First-principles data

RbIn2CrF6 (rubidium indium chromium fluoride) (space group #58); HSE06; max abs(m) in Cr atomic spheres 2.44 μB
Li2CoF5 (lithium cobalt fluoride) (space group #15); HSE06; max abs(m) in Co atomic spheres 3.17 μB; max abs(m) in F atomic spheres 0.14 μB
SrCe3Ti4O12 (strontium cerium titanium oxide) (space group #6); HSE06; max abs(m) in Ce atomic spheres 0.96 μB; max abs(m) in Ti atomic spheres 0.66 μB
vacancy-ordered double perovskite Cs2CrI6; HSE06; max abs(m) in Cr atomic spheres 3.17 μB
KUCl4 (potassium uranium chloride) (space group #15); HSE06; max abs(m) in U atomic spheres 2.59 μB
Ra2CdReO6 (radium cadmium rhenium oxide) (space group #225); HSE06; max abs(m) in Re atomic spheres 0.45 μB
CsNiAsO4 (space group #148); HSE06; max abs(m) in Ni atomic spheres 1.73 μB
ZnNiSnO4 (zinc nickel tin oxide) (space group #74); HSE06; max abs(m) in Ni atomic spheres 1.71 μB